Formula	Symmetry	System	Functional	Remark	Result	experiment
RbLiZnS2	#15	+3% biaxial strain in the (100) plane	r²SCAN	-	E_strained − E_unstrained 7.455 meV/atom; average in-plane stress (σxx + σyy)/2 (tensile > 0) 1.731 GPa	-
MgSnN2	I41/amd	-	PET-OMat-S (machine-learned potential)	without LO-TO splitting	highest-frequency Γ mode without LO–TO splitting 562 cm^-1	-
TiRuAl2	#187	-	LDA	-	formation energy per atom -0.36 eV per atom	-
Cs2ThPbS4	#10	-	r²SCAN	-	cell volume per atom 32.3 Å³ per atom	-
Al4Se4BrClI2	#1	-	GW (G0W0 from r2SCAN)	-	calculated electronic band gap 3.96 eV	-
TiRuO3	#148	-	PBEsol+DMFT	-	long-time d-shell moment in the paramagnet (maximum over sites) 0.013 Bohr magnetons; maximum short-time (τ = 0) d-shell moment 1.141 Bohr magnetons	-
Si4GeSn3	#25	+0.8% biaxial strain in the (010) plane	rVV10	-	cell volume per atom 27.1 Å³ per atom	-
platinum trifluoride	#167	-	rMS-RPBEl	doubtful: it relaxed to a cell whose proportions differ from the given one's by over 8%	density of states N(E) averaged over approximately EF ± 0.2 eV 0.581 states/eV per atom	-
Ag4Ni	#12	-	HSE06	-	density of states N(E) averaged over approximately EF ± 0.4 eV 0.239 states/eV per atom	-
ScCuSe2	#113	-	GAM	-	bulk modulus 53 GPa	-
W2Ta	#65	-	PET-OMat-S (machine-learned potential)	-	formation energy per atom -0.09 eV per atom	-
CdHg2Zn2Se5	#160	-	Stillinger-Weber (force field)	-	bulk modulus 58 GPa	-
Al4N3P	#8	-	LDA	-	electron band mass 0.29 m₀	-
Be2SnZn2Se5	#44	-	MGGAC	-	calculated minimum vertical band gap 1.063 eV	-
CuGeAsTe	#160	-	HSE06	-	cell volume per atom 24.6 Å³ per atom	-
Cs2KRhCl6	#225	-	r²SCAN	-	calculated minimum vertical band gap 2.060 eV	-
RbSnInBr4Cl2	#5	-0.8% biaxial strain in the (001) plane	PBEsol	without LO-TO splitting	highest-frequency Γ mode without LO–TO splitting 232 cm^-1	-
Bf-titanium monoboride	-	-	r²SCAN	-	calculated density 4.604 g/cm³; avg. NN distance rNN 2.085 angstrom; lattice parameter a 3.278 angstrom; b lattice parameter 8.472 angstrom; length of lattice vector c 3.048 angstrom; average distance from the Ti site to its 7 nearest neighbors 2.382 angstrom	TiB (Pnma): density 4.5 g/cm³
Mo2IrRh	#123	-	AM05	-	frequency of the lowest Γ-point optical mode (negative values denote imaginary frequencies) 126.1 cm^-1	-
MgHgCdS3	Imm2	-	mTASK	-	directionally averaged hole effective mass (harmonic mean) 0.546 m₀	-
BaGa3In	#107	on the lattice of BaGa3Al	PBEsol	-	density of states N(E) averaged over approximately EF ± 0.2 eV 0.293 states/eV per atom	-
Ga2NP	#156	-	r²SCAN	-	frequency of the lowest Γ-point optical mode (negative values denote imaginary frequencies) 70.13 cm^-1	-
Sr2Al3Ge	#25	-	r²SCAN	-	formation energy per atom -0.44 eV per atom	-
CaReF6	#148	-	DD-RSH-CAM	-	net magnetic moment μ 0.38 Bohr magnetons per atom	-